crystal; symmetry; system; theory; formation enthalpy [eV per atom]
triclinic Ag2IrWO6 (silver iridium tungsten oxide); P-1; -; DFT (r2SCAN); -1.22
monoclinic PtZrO4 (platinum zirconium oxide); P21/c; -; DFT (r2SCAN); -1.98
monoclinic Zn7Fe22O40 (zinc iron oxide); Cm; -; r²SCAN+U; -1.66
DyAl2PBr6; P3; -; r²SCAN+rVV10; -1.40
monoclinic TiMg2CN4; Cm; -; r²SCAN+rVV10; -0.89
tetragonal intermetallic Mn2Be; I4/mcm; -; DFT (r2SCAN); -0.06
rhombohedral ZnHfF6 (zinc hafnium fluoride); R-3; spin-restricted; DFT (r2SCAN); -3.51
cubic Mo2Ta2SrBa3O12; Pn-3m; -; DFT (r2SCAN); -2.98
ErFe3N4; P21; -; DFT (r2SCAN); -0.55
cubic Mg3RhO6 (magnesium rhodium oxide); Ia-3; -; DFT (r2SCAN); -1.94
tetragonal Rh2RuO6 (rhodium ruthenium oxide); P42/mnm; -; DFT (r2SCAN); -1.06
monoclinic GaAg3SiO5; P2/c; -; DFT (r2SCAN); -1.45